First-principles data

Crystal	Space group	System	Method	Remark	Result
D88 Si₃Ti₅	-	Fe_Si, on 1 of 12 sublattice sites	DFT-PBEsol	-	density of states N(E) averaged over approximately E_F ± 0.4 eV 0.798 states/eV per atom
Fe₂P₄Sr	I4/mmm	As_P, on 1 of 16 sublattice sites	DFT-HSE06	-	density of states N(E) averaged over approximately E_F ± 0.4 eV 0.381 states/eV per atom
AuFe₄V	F4̄3m	-	DFT-r2SCAN	doubtful	density of states N(E) averaged over approximately E_F ± 0.4 eV 0.576 states/eV per atom; spin polarization near E_F -49.15 %; maximum local spin moment 2.685 μB
NbPtS₄	P3̄m1	-	optB88-vdW	-	density of states N(E) averaged over approximately E_F ± 0.4 eV 0.319 states/eV per atom
C₅Si₄W	P3m1	B_Si (site 2 of 4), on 1 of 16 sublattice sites	DFT-PBEsol	-	density of states N(E) averaged over approximately E_F ± 0.4 eV 0.194 states/eV per atom
ZnV2O4	I41/amd	Pb substituting for Zn, 1 in 4	MS0	not the ground state	density of states N(E) averaged over approximately E_F ± 0.4 eV 0.324 states/eV per atom; spin polarization near E_F 99.99 %; net spin magnetisation per cell 16 μB; maximum local spin moment 1.938 μB
Ti3AlC2	P63/mmc	Pb substituting for Ti (6-fold site), 1 in 24	DFT-PBEsol	-	density of states N(E) averaged over approximately E_F ± 0.4 eV 0.309 states/eV per atom
Ti6C2O	P42/mnm	-	HSEsol	-	density of states N(E) averaged over approximately E_F ± 0.4 eV 0.363 states/eV per atom
Lu2Pt	Pnma	(010) surface, 6.9 Å film	HSEsol	-	density of states N(E) averaged over approximately E_F ± 0.4 eV 0.786 states/eV per atom
La₄Si₃	I4̄3d	neutral Nᵢ, 28 atoms/cell	DFT-r2SCAN	-	density of states N(E) averaged over approximately E_F ± 0.4 eV 0.506 states/eV per atom
Ag₃BaSb₂	C2/m	-	mBEEF	-	density of states N(E) averaged over approximately E_F ± 0.4 eV 0.234 states/eV per atom
AgInSr₆	C2/m	neutral Va_Ag, 32 atoms/cell	DFT-r2SCAN	-	density of states N(E) averaged over approximately E_F ± 0.4 eV 0.955 states/eV per atom
C₂Ga₂Mo₃Ti	P3m1	Nb_Mo (site 2 of 3), on 1 of 12 sublattice sites	HISS	doubtful: the cell isn't fully relaxed	density of states N(E) averaged over approximately E_F ± 0.4 eV 0.331 states/eV per atom
Ag₂Al₅Sr	Immm	neutral Va_Al (2-fold site), 32 atoms/cell	DFT-HSE06	-	density of states N(E) averaged over approximately E_F ± 0.4 eV 0.259 states/eV per atom
CoSiTi	P6̄2m	Li_Co, on 1 of 9 sublattice sites	DFT (LDA)	-	density of states N(E) averaged over approximately E_F ± 0.4 eV 0.729 states/eV per atom
Mg3Ir2RhIn3	P-62m	neutral In-on-Ir antisite, 27-atom cell	DFT-HSE06	-	density of states N(E) averaged over approximately E_F ± 0.4 eV 0.360 states/eV per atom
Mo₆NbV₂W₃	Cmmm	-	MS-PBEl	-	density of states N(E) averaged over approximately E_F ± 0.4 eV 0.541 states/eV per atom
MgTa2Pd9	P4/mmm	-	DFT-HSE06	-	density of states N(E) averaged over approximately E_F ± 0.4 eV 0.328 states/eV per atom
CGeSi₂	Pmm2	Sn_Si (site 6 of 6), on 1 of 24 sublattice sites	HISS	-	density of states N(E) averaged over approximately E_F ± 0.4 eV 0.050 states/eV per atom
CoNi₂Zn	I4/mmm	neutral Va_Co, 32 atoms/cell	DFT-r2SCAN	-	density of states N(E) averaged over approximately E_F ± 0.4 eV 0.735 states/eV per atom; spin polarization near E_F -60.24 %; net spin magnetisation per cell 19.85 μB; maximum local spin moment 1.970 μB
φ-AgIn₂	-	Ru_In, 6.25% Ru doping	HISS	-	density of states N(E) averaged over approximately E_F ± 0.4 eV 0.338 states/eV per atom
C₈MoSi₇	P3m1	B_C (site 2 of 8), 4.17% B doping	DFT-HSE06	-	density of states N(E) averaged over approximately E_F ± 0.4 eV 0.107 states/eV per atom
Mo₂TaVW₄	P4̄m2	neutral W_Mo, 32 atoms/cell	DFT-r2SCAN	-	density of states N(E) averaged over approximately E_F ± 0.4 eV 0.429 states/eV per atom
La₆NO₅	C2/m	Sr_La (site 1 of 2), on 1 of 18 sublattice sites	SOGGA	-	density of states N(E) averaged over approximately E_F ± 0.4 eV 0.388 states/eV per atom
Cu₃Nb₄	Cmmm	Fe_Cu, on 1 of 12 sublattice sites	DFT-PBEsol	-	density of states N(E) averaged over approximately E_F ± 0.4 eV 0.911 states/eV per atom
BaNaNb₂O₆	Cmmm	-	DFT-r2SCAN	-	density of states N(E) averaged over approximately E_F ± 0.4 eV 0.184 states/eV per atom
AgAu₇Sb₂Sn₂	C2/m	Ge_Sn, on 1 of 8 sublattice sites	DFT-r2SCAN	-	density of states N(E) averaged over approximately E_F ± 0.4 eV 0.353 states/eV per atom
FeNi₅Pd₂	I4/mmm	neutral Va_Pd, 32 atoms/cell	DFT-PBEsol	-	density of states N(E) averaged over approximately E_F ± 0.4 eV 1.105 states/eV per atom; spin polarization near E_F -48.25 %; net spin magnetisation per cell 26.29 μB; maximum local spin moment 2.885 μB
YSc2Pt9	P4/mmm	neutral Pt vacancy (site 4 of 4), 24-atom cell	DFT-HSE06	-	density of states N(E) averaged over approximately E_F ± 0.4 eV 0.505 states/eV per atom
Al₃CuTi₂	R3̄m	-	BEEF-vdW	-	density of states N(E) averaged over approximately E_F ± 0.4 eV 0.886 states/eV per atom
FeGa₂Ni	P4/mmm	-	DFT-PBEsol	-	density of states N(E) averaged over approximately E_F ± 0.4 eV 0.565 states/eV per atom
L21 AlPd₂Sc	-	Ga_Al, on 1 of 8 sublattice sites	DFT-r2SCAN	-	density of states N(E) averaged over approximately E_F ± 0.4 eV 0.479 states/eV per atom